compound & case & theory & remark & result \\
\hline
amorphous In-Ga oxide (In:Ga = 1:2) & 15 O atoms (those within 4 Å of the defect) at an O vacancy holding one H (charge -1; as H on metal; the missing O was bonded to 1 In and 3 Ga; nearest metals Ga at 1.4 Å, Ga at 2.0 Å, Ga at 2.3 Å, In at 3.1 Å and Ga at 3.3 Å) & r2SCAN meta-GGA & not checked against measurements; a learned potential made the glass; metals trap two of the electrons, and in HSE06 such forms are almost never as stable as charge +1; without the cell's charged background, about 0.2 eV higher per unit of positive charge & mean initial-state O 1s binding-energy shift (relative to the same atoms without the defect) -0.06 eV \\
bare diamond(100), with symmetric dimers (2×1) & Cl atom (bonded to Hf, and to C of the surface) of intact adsorbed HfCl4, coverage 0.99 per nm² & r²SCAN ΔSCF on r²SCAN+rVV10 geometries & its lab check passed, but had no case like this; a lower magnetic state wasn't used & core-level Cl 2p3/2 binding energy (from the vacuum level of the adsorbate-free surface, calibrated to one measured line) 205.79 eV \\
fluorine atom adsorbed on the (110) surface of rhodium & 1.6 F/nm², most stable site & rev-vdW-DF2 & this method missed its lab check on pure metals & adsorption energy (F taken from gaseous HF minus ½ H2, negative if exothermic) -0.26 eV \\
reaction HfCp2Cl2* + H* → HfCp2Cl* + HCl* on Si-terminated HfSi(210) (axes b < c < a) & - & harmonic transition-state theory on optB88-vdW//rev-vdW-DF2 & the same calculation in rev-vdW-DF2 missed its lab check on barriers; freeing the products takes more than this barrier; no saddle, and the path may rise further; a reactant or product has no intact minimum & log10 of the forward rate constant in s⁻¹ (200 °C, per site at unit coverages) -4.1; log10 of the forward rate constant in s⁻¹ (300 °C, per site at unit coverages) -1.0; log10 of the forward rate constant in s⁻¹ (400 °C, per site at unit coverages) 1.2 \\